Q: What does hybrid DFT (HSE06) give for hexagonal YMgB<sub>4</sub> [P6/mmm] (superlattice with a 1 + 1 repeat)?
A: The V/N is 10.8 Å^3/atom.

Q: What does LDA (VWN)+SOC give for RhPd [P-3m1]?
A: The average DOS within approximately ±0.2 eV of the Fermi level is 1.890 states/eV per atom and the average v<sub>F</sub> is 2.597 10⁵ m/s.

Task: estimate the HSE06+BSE result for orthorhombic Mg<sub>3</sub>ZnO<sub>4</sub> [Pmmm].
Answer: BSE refractive index at 589 nm 1.915

Q: What does MACE-MPA-0 (machine-learned potential) give for MgSnO3 [Pnma] (remark: without LO-TO splitting)?
A: The ω<sub>max</sub>(Γ) is 687 1/cm.

Q: What does WC give for cubic BaTiIrIn [F-43m] (remark: doubtful: it includes the strain energy of another functional's geometry)?
A: The formation energy per atom is 0.21 eV/atom.

Q: What does RPA@r2SCAN give for HfAuAl [P-6m2]?
A: The relative total energy (F-43m phase taken as zero) is -11.24 meV per atom.

Task: estimate the DFT (r2SCAN) result for HfTi3C2As2 [P3m1].
Answer: V/N 13.9 Å^3/atom

Q: What does rev-vdW-DF2 give for NbMoSSe3 [P3m1]?
A: The V/N is 20.6 Å^3/atom.

Q: What does PET-OMAD-S+D3(BJ) (machine-learned potential) give for orthorhombic K<sub>4</sub>Cu<sub>4</sub>SeS<sub>3</sub> [Imm2] (under biaxial strain of +2.4% in the (010) plane)?
A: The total energy per atom referenced to zero strain is 11.31 meV per atom and the mean in-plane normal stress in the tension-positive convention is 3.550 GPa.

When Mg2SiO4 (forsterite, Pnma) is measured, the band gap is 7.8 eV.
Task: estimate the HSE12 result for orthorhombic Mg<sub>2</sub>SiO<sub>4</sub> [Cmc2<sub>1</sub>].
Answer: calculated VBM–CBM gap 7.32 eV

Q: What does DFT (PBEsol) give for cubic MgYFe<sub>4</sub> [F-43m]?
A: The formation energy per atom is 0.00 eV/atom.

Task: estimate the DFT (PBEsol) result for Rh2CdGa3 [Fmmm].
Answer: average DOS within approximately ±0.2 eV of the Fermi level 0.461 states/eV per atom, Hill shear modulus 52.20 GPa, polycrystalline Young's modulus (Hill) 137.5 GPa, isotropic Poisson ratio (VRH) 0.317, polycrystalline longitudinal sound velocity 4.851 km s⁻¹ and polycrystalline shear wave velocity 2.510 km s⁻¹

Q: What does DFT (r2SCAN) give for tetragonal TaPd<sub>2</sub>Al [P4/mmm] (under biaxial strain of +2% in the (001) plane)?
A: The (001) out-of-plane strain is -2.603 %.

Task: estimate the hybrid DFT (HSE06) result for Ti<sub>2</sub>AlN MAX phase (under uniaxial strain of -1% in the [1-100] direction).
Answer: average DOS within approximately ±0.2 eV of the Fermi level 0.350 states/eV per atom, total energy per atom referenced to zero strain 1.355 meV per atom and axial stress under uniaxial loading (tensile positive) -3.351 GPa

Q: What does optPBE-vdW give for orthorhombic W<sub>2</sub>TiC<sub>2</sub>Si [Amm2] (remark: doubtful: it includes the strain energy of another functional's geometry)?
A: The formation energy per atom is -0.14 eV/atom.

Task: estimate the DFT (r2SCAN) result for rhombohedral CdPb<sub>3</sub>S<sub>3</sub>Se [R3m].
Answer: formation energy per atom -0.68 eV/atom